YVB4 (space group P6/mmm)
functional: DFT-r2SCAN
states at the Fermi level per eV per atom of its element (Y 4d): 0.24
states at the Fermi level per eV per atom of its element (V 3d): 0.71
states at the Fermi level per eV per atom of its element (B 2p): 0.071

In2AlCrSe6 (space group C2/c)
functional: r²SCAN shifted to the HSE06 gap
refractive index at 589 nm (perpendicular to the bc plane): 3.18
refractive index at 589 nm (along c): 3.41
refractive index at 589 nm (along b): 3.65